Calculated properties

Crystal  Case  Theory  Remark  Smallest principal component of the static permittivity tensor  Intermediate principal component of the diagonalized static dielectric tensor  Largest principal static dielectric constant
rutile-phase TiO₂ containing 2 Lu in place of Ti and 1 vacant O site per 8 formula units  most stable configuration found, fully relaxed cell, orthorhombic Imm2, parent rutile axes with a ≤ b, monodomain, constant strain, T = 0 K  LDA  the same calculation in r2SCAN+rVV10 missed its lab check; undoped rutile TiO2 comes out much too soft  15.1  36.2  45.0
anatase cell of 8 TiO₂ units in which neodymium replaces 2 of the titanium atoms and 1 oxygen atom is missing  space group P1, lowest-energy configuration sampled, fully relaxed at zero pressure, a ≤ b in the parent anatase frame, single domain, strain held fixed, 0 K  r²SCAN+rVV10 with PBEsol's Born charges and ε∞  this method missed its lab check; the anatase cell is probably only metastable; the anatase cell is partly reconstructed  14.1  17.5  23.7
Si-substituted rutile TiO₂ (1 Si_Ti per 8-f.u. cell)  (110) film clamped to the lattice of SnO2, space group P1, the ideal rutile cell's axes a ≤ b, single domain at 0 K and fixed strain  LDA  the same calculation in r2SCAN+rVV10 missed its lab check; for one orientation of the dopants; the cell is polar, so this may be a frozen ferroelectric's response; undoped rutile TiO2 comes out much too soft  31.5  43.4  49.6
perovskite SrTiO3 with 1 Hf for Ti in 4 formula units  (001) film at +2% biaxial strain, space group P1, pseudocubic axes a ≤ b, single domain at 0 K and fixed strain  PBEsol  the same calculation in r2SCAN+rVV10 missed its lab check; for one orientation of the dopants; the cell is polar, so this may be a frozen ferroelectric's response; omits the quantum motion that keeps real SrTiO3 non-polar  51.0  65.1  78.2
rutile TiO2 with 1 Zn for Ti and 1 O vacancy in 16 formula units  lowest arrangement found, stress-free, space group Cm, the ideal rutile cell's axes a ≤ b, single domain at 0 K and fixed strain  LDA  the same calculation in r2SCAN+rVV10 missed its lab check; the cell is polar, so this may be a frozen ferroelectric's response; undoped rutile TiO2 comes out much too soft  99.4  166  276
(La, W) co-doped anatase TiO₂ (2 La_Ti + 1 W_Ti in 8 f.u.)  space group P1, lowest-energy configuration sampled, fully relaxed at zero pressure, a ≤ b in the parent anatase frame, single domain, strain held fixed, 0 K  r²SCAN+rVV10 with PBEsol's Born charges and ε∞  this method missed its lab check; the anatase cell is probably only metastable; the anatase cell is partly reconstructed  15.7  26.4  42.0
perovskite SrHfO3 with 2 interstitial H and 1 Sr vacancy in 8 formula units  lowest arrangement found, stress-free, space group Pm, pseudocubic axes a ≤ b ≤ c, single domain at 0 K and fixed strain  LDA  the same calculation in r2SCAN+rVV10 missed its lab check  25.0  26.6  27.5
rutile TiO2 with 2 Al for Ti and 1 O vacancy in 16 formula units  lowest arrangement found, (101) film at +2% biaxial strain, space group P1, the ideal rutile cell's axes, single domain at 0 K and fixed strain  PBEsol  the same calculation in r2SCAN+rVV10 missed its lab check; the rutile cell can't hold a distortion that may lower it; for one orientation of the dopants; the cell is polar, so this may be a frozen ferroelectric's response; undoped rutile TiO2 comes out much too soft  65.1  93.4  164
Zr-substituted perovskite SrTiO₃ (4 Zr on Ti sites per 8 formula units)  one quasi-random cell, stress-free, space group Cc, pseudocubic axes a ≤ b ≤ c, single domain at 0 K and fixed strain  LDA  the same calculation in r2SCAN+rVV10 missed its lab check; the cell is polar, so this may be a frozen ferroelectric's response; omits the quantum motion that keeps real SrTiO3 non-polar  45.8  59.8  88.7
rutile-structured TiO₂  (110) film strained 25% of the way to the lattice of RuO2, space group Cmmm, the ideal rutile cell's axes a ≤ b, single domain at 0 K and fixed strain  r²SCAN+rVV10 with PBEsol's Born charges and ε∞  this method missed its lab check; functionals disagree on whether it's polar; its symmetry isn't settled; undoped rutile TiO2 comes out much too soft  298  442  1190
rutile TiO2 with 1 Sn for Ti in 8 formula units  (110) film clamped to the lattice of RuO2, space group C2/m, the ideal rutile cell's axes a ≤ b, single domain at 0 K and fixed strain  LDA  the same calculation in r2SCAN+rVV10 missed its lab check; a very soft mode makes the permittivity uncertain normal to the film; functionals disagree on whether it's polar; undoped rutile TiO2 comes out much too soft  175  182  369
perovskite SrTiO₃ with 1 Ti replaced by Zn and 2 Sr by La in a supercell of 8 formula units  most stable configuration found, fully relaxed, P1 symmetry, pseudocubic a ≤ b ≤ c, clamped single-domain values at 0 K  PBEsol  the same calculation in r2SCAN+rVV10 missed its lab check; the cell is polar, so this may be a frozen ferroelectric's response; omits the quantum motion that keeps real SrTiO3 non-polar  87.9  117  150
NaCl-type MgO with 4 Ba substituted for Mg per 16 formula units  single stress-free SQS, space group P1, pseudocubic axes a ≤ b ≤ c, single-domain response at 0 K and constant strain  LDA  the same calculation in r2SCAN+rVV10 missed its lab check; the rock-salt cell is probably only metastable; the rock-salt cell is partly reconstructed; r2SCAN+rVV10 misses the rise in permittivity seen in real (Be,Mg)O films  13.3  14.4  20.9
perovskite (SrTiO₃)_8 cell with 1 O missing and Sc occupying 2 of the Ti positions  most stable configuration found, fully relaxed, Pm symmetry, pseudocubic a ≤ b ≤ c, clamped single-domain values at 0 K  LDA  the same calculation in r2SCAN+rVV10 missed its lab check; a very soft mode makes the permittivity uncertain along one axis; the cell is polar, so this may be a frozen ferroelectric's response; its symmetry isn't settled; omits the quantum motion that keeps real SrTiO3 non-polar  60.4  162  610
TiO₂:Al,F (rutile, 1 Al_Ti + 1 F_O in 8 f.u.)  most stable configuration found, (110)-oriented film, -2% in-plane biaxial strain, Cm symmetry, axes of the ideal rutile cell, a ≤ b, monodomain, fixed strain, 0 K  LDA  the same calculation in r2SCAN+rVV10 missed its lab check; the cell is polar, so this may be a frozen ferroelectric's response; undoped rutile TiO2 comes out much too soft  35.2  47.8  83.6
perovskite BiAlO3  stress-free, space group R3c, pseudocubic axes a ≤ b ≤ c, single domain at 0 K and fixed strain  r²SCAN+rVV10 with PBEsol's Born charges and ε∞  not checked against measurements; the cell is polar, so this may be a frozen ferroelectric's response  32.2  64.5  64.7
Ba-substituted perovskite SrTiO₃ (3 Ba on Sr sites per 4 formula units)  lowest arrangement found, (111) film clamped to the lattice of SrRuO3, space group Pm, pseudocubic axes a ≤ b ≤ c, single domain at 0 K and fixed strain  r²SCAN+rVV10 with PBEsol's Born charges and ε∞  this method missed its lab check; functionals disagree over twofold along one direction; for one orientation of the dopants; the cell is polar, so this may be a frozen ferroelectric's response; omits the quantum motion that keeps real SrTiO3 non-polar  63.3  97.8  99.6
perovskite-type CaTiO₃  (110)-oriented film under -2% biaxial strain, Pnma phase, pseudocubic axes with a ≤ b, single domain, constant strain, T = 0 K  PBEsol  the same calculation in r2SCAN+rVV10 missed its lab check; a very soft mode makes the permittivity uncertain normal to the film; functionals disagree over twofold along one direction; r2SCAN+rVV10 overestimates undoped CaTiO3's permittivity  89.8  1640  2270
perovskite-type SrTiO₃  monodomain R3c phase under 0% (110) epitaxial strain, pseudocubic axes chosen so that a ≤ b, 0 K, lattice vectors fixed  PBEsol  the same calculation in r2SCAN+rVV10 missed its lab check; a very soft mode makes the permittivity uncertain normal to the film; functionals disagree over twofold along one direction; functionals disagree on how polar it is; the cell is polar, so this may be a frozen ferroelectric's response; its symmetry isn't settled; omits the quantum motion that keeps real SrTiO3 non-polar  158  313  430
perovskite-type SrSnO₃  film orientation: (111), biaxial strain: +2%, SG: P21/c, axes: pseudocubic a ≤ b ≤ c, T: 0 K, single domain, constant strain  LDA  not checked against measurements  15.3  17.0  18.5
rutile TiO2 with 2 In for Ti and 1 O vacancy in 12 formula units  lowest arrangement found, stress-free, space group Pm, the ideal rutile cell's axes a ≤ b, single domain at 0 K and fixed strain  PBEsol  the same calculation in r2SCAN+rVV10 missed its lab check; the rutile cell can't hold a distortion that may lower it; the cell is polar, so this may be a frozen ferroelectric's response; undoped rutile TiO2 comes out much too soft  24.7  73.3  74.5
rutile-structured TiO₂  single-domain (111) film, 25% of the misfit to WO₂ accommodated elastically, C2/c structure, referred to ideal rutile axes a ≤ b, 0 K, constant-strain conditions  PBEsol  the same calculation in r2SCAN+rVV10 missed its lab check; undoped rutile TiO2 comes out much too soft  146  202  510
perovskite SrTiO₃ with 1 In and 1 Nb both substituting for Ti per 4 formula units  most stable configuration found, fully relaxed, P1 symmetry, pseudocubic a ≤ b ≤ c, clamped single-domain values at 0 K  LDA  the same calculation in r2SCAN+rVV10 missed its lab check; a very soft mode makes the permittivity uncertain along one axis; functionals disagree on how polar it is; the cell is polar, so this may be a frozen ferroelectric's response; omits the quantum motion that keeps real SrTiO3 non-polar  103  125  215
rutile TiO2 with 1 Pb for Ti and 2 Ta for Ti in 8 formula units  lowest arrangement found, stress-free, space group Cm, the ideal rutile cell's axes a ≤ b, single domain at 0 K and fixed strain  PBEsol  the same calculation in r2SCAN+rVV10 missed its lab check; the cell is polar, so this may be a frozen ferroelectric's response; undoped rutile TiO2 comes out much too soft  16.5  39.7  42.6
NaCl-type MgO with 1 Be substituted for Mg per 16 formula units  (111) film at +1% biaxial strain, space group Cm, pseudocubic axes a ≤ b ≤ c, single domain at 0 K and fixed strain  r²SCAN+rVV10 with PBEsol's Born charges and ε∞  this method missed its lab check; r2SCAN+rVV10 misses the rise in permittivity seen in real (Be,Mg)O films  9.86  9.98  10.4
rutile TiO2 with 1 W for Ti and 2 N for O in 8 formula units  lowest arrangement found, stress-free, space group Cm, the ideal rutile cell's axes a ≤ b, single domain at 0 K and fixed strain  PBEsol  the same calculation in r2SCAN+rVV10 missed its lab check; the cell is polar, so this may be a frozen ferroelectric's response; undoped rutile TiO2 comes out much too soft  167  226  253
perovskite SrTiO₃ with 1 Y and 1 Nb both substituting for Ti per 8 formula units  most stable configuration found, fully relaxed, P1 symmetry, pseudocubic a ≤ b ≤ c, clamped single-domain values at 0 K  PBEsol  the same calculation in r2SCAN+rVV10 missed its lab check; the cell is polar, so this may be a frozen ferroelectric's response; omits the quantum motion that keeps real SrTiO3 non-polar  41.3  56.6  61.7
rutile-type TiO₂ with 1 In and 1 V substituted on the Ti sublattice per 8-formula-unit cell  lowest-energy arrangement identified, unstressed, P1, a ≤ b in the ideal rutile setting, single-domain constant-strain response at 0 K  PBEsol  the same calculation in r2SCAN+rVV10 missed its lab check; the cell is polar, so this may be a frozen ferroelectric's response; undoped rutile TiO2 comes out much too soft  49.2  64.1  76.4
Sn-substituted perovskite CaTiO₃ (1 Sn on Ti sites per 8 formula units)  stress-free, space group P1, pseudocubic axes a ≤ b ≤ c, single domain at 0 K and fixed strain  LDA  the same calculation in r2SCAN+rVV10 missed its lab check; functionals disagree on how polar it is; r2SCAN+rVV10 overestimates undoped CaTiO3's permittivity  196  328  1580
Ge-substituted rutile TiO₂ (1 Ge_Ti per 8-f.u. cell)  (101) epilayer on IrO₂ with no misfit relaxation, P1̄ structure, axes of the rutile prototype, monodomain, 0 K, strain held constant  r²SCAN+rVV10 with PBEsol's Born charges and ε∞  this method missed its lab check; undoped rutile TiO2 comes out much too soft  111  142  148
Ruddlesden–Popper (RP) compound Sr₃Zr₂O₇  (001) film at 0% biaxial strain, space group Cmc21, the ideal Ruddlesden-Popper cell's axes a ≤ b, single domain at 0 K and fixed strain  LDA  not checked against measurements  18.2  26.5  31.8
rutile-type TiO₂ with 1 Al and 1 V substituted on the Ti sublattice per 8-formula-unit cell  lowest-energy arrangement identified, unstressed, P1, a ≤ b in the ideal rutile setting, single-domain constant-strain response at 0 K  PBEsol  the same calculation in r2SCAN+rVV10 missed its lab check; the cell is polar, so this may be a frozen ferroelectric's response; undoped rutile TiO2 comes out much too soft  51.7  53.9  72.2